{"compound": "fluorinated (10-10)-oriented wurtzite ZnO, fluorine areal density 11.9×10¹⁴ cm⁻²", "system": "ligand transfer F* + Sn(acac)2 → acac* + SnF(acac), which hands acac to a top Zn atom (originally bonded to 4 F and 1 O), 1.34 nm² cell", "method": "HSE06-D3(BJ)//r²SCAN+rVV10", "remark": "r2SCAN+rVV10 missed its lab check on barriers; a higher saddle may lie on the way; a lower path may exist; the barrier may be largely the molecule's release from another site; the product has a lower form; the saddle may be that of another motion; the surface is metastable, as it has a lower form", "overall barrier including desorption (largest rise from any state to a later one) [eV]": 1.78}